First-principles data

[scalar-relativistic r2SCAN] two-atom system of uncharged O and Rb in free space, lowest state found, repulsive part of V(R), classical collision of moving O with stationary Rb, lab-frame projectile energy (remark: not checked against measurements): nuclear stopping cross section (at 119 eV) = 82.7 eV Å², nuclear stopping cross section (at 356 eV) = 150 eV Å², nuclear stopping cross section (at 1187 eV) = 239 eV Å², nuclear stopping cross section (at 3562 eV) = 317 eV Å²
[DD-PBE0] N on O's site in amorphous In-Ga-Zn oxide (In:Ga:Zn = 1:2:1), at an O site originally bonded to Ga at 1.88 Å, Ga at 1.93 Å, Ga at 1.98 Å, Fermi level at the conduction band minimum, against ½N2 and ½O2 (remark: a learned potential made the glass; not checked against measurements, and a related check on crystals missed; one site in one model): formation energy (charge +1) = 5.85 eV
[rev-vdW-DF2 with spin-orbit coupling] a 5-layer stack of WS2 in AbA BcB CbC BcB AbA stacking, sites lettered from the bottom, anions in capitals (remark: not checked against measurements): conduction band minimum relative to the vacuum above (at 0.53 of the way from Γ to K) = -4.322 eV, share of the conduction band minimum on layer 1 from the bottom = 17 %, share of the conduction band minimum on layer 2 from the bottom = 25 %, share of the conduction band minimum on layer 3 from the bottom = 16 %, share of the conduction band minimum on layer 4 from the bottom = 25 %, share of the conduction band minimum on layer 5 from the bottom = 17 %
[rev-vdW-DF2] reaction Al(CH3)2(Cp)* → Al(CH3)2* + (Cp)* on Al-terminated Al3Ta(110) (remark: this method puts whole depositions too far uphill): reaction energy (each species adsorbed separately) = 0.07 eV
[r2SCAN+rVV10//rev-vdW-DF2] decomposition of adsorbed Ta(NH3)Br4 to adsorbed Ta(NH3)Br3 and adsorbed Br on the nitrogen-terminated (10-11) face of ε-TaN (remark: this method puts whole depositions too far uphill): reaction energy (each species adsorbed separately) = -1.32 eV
[r2SCAN+rVV10] rutile-type TiO2–SiO2 superlattice with (101) interfaces, 1 cation planes alternating with 3, P21 cell under zero external stress (remark: not checked against measurements): share of O in the valence band edge = 1, share of Ti in the conduction band edge = 0.86, share of O in the conduction band edge = 0.12
[ωB97M-V//ωB97X-D3(BJ)] gas-phase dissociation GaMe2(dmp)⁺ → GaMe2 + dmp⁺ (rearranged), dmp: 3-dimethylaminopropyl (remark: not checked against measurements): dissociation energy at 0 K = 1.45 eV
[r2SCAN + Landauer transport] Si substituting for Co at the asymmetric 61.9° grain boundary (1 -5 5)/(-7 -1 1) (Σ17) in fluorite CoSi2, lowest-energy configuration found, 7.93 antisites/nm² (remark: this method missed its lab check on pure metals' clean boundaries; a lower structure may exist; may depend on the cell's size; may not be converged): specific resistance = 2.85 fΩ m², mean electron reflection probability (incident from the (1 -5 5) grain) = 69.6 %, mean electron reflection probability (incident from the (-7 -1 1) grain) = 69.3 %, Landauer conductance per area = 0.2433 ×10¹⁵ S/m²